NiAl (CsCl prototype), Σ5 (210)[001] symmetric tilt GB, W on Ni site, one solute atom per 0.73 nm²
functional: RPBE
remark: not checked against measurements
solute segregation energy to the energetically preferred site from a substitutional site in bulk NiAl (negative if bound): -0.21 eV